Computed values

At the DFT (r2SCAN) level, rhombohedral B$_6$P (boron subphosphide) (space group R$\bar{3}$m, No. 166) shows a mean on site force constant (B) of 372 N/m and a mean on site force constant (P) of 400 N/m.
At the DFT (r2SCAN) level, BiAlS2 (space group C2/c) shows a vibrational free energy (50 K) of 39 meV/atom, a vibrational free energy (100 K) of 34 meV/atom, a vibrational free energy (200 K) of 16 meV/atom, a vibrational free energy (298 K) of -12 meV/atom, a vibrational free energy (600 K) of -139 meV/atom and a vibrational free energy (1000 K) of -366 meV/atom.
According to r2SCAN + SOC, electrons in cubic Hf3N4 (space group I-43d) has a Seebeck coefficient at 900 K (doping 1e+18 per cm³) of -581 μV/K, a Seebeck coefficient at 900 K (doping 1e+19 per cm³) of -385 μV/K, a Seebeck coefficient at 900 K (doping 1e+20 per cm³) of -197 μV/K and a Seebeck coefficient at 900 K (doping 1e+21 per cm³) of -65 μV/K.
At the r2SCAN and r2SCAN+rVV10 level, trigonal BiGeTe$_3$ (space group P$\bar{3}$1m, No. 162) shows a highest polar longitudinal frequency of 232 cm-1.